## Co4Pd3 (I4/mmm), (107) surface
r2SCAN results
surface energy: 1.75 J/m²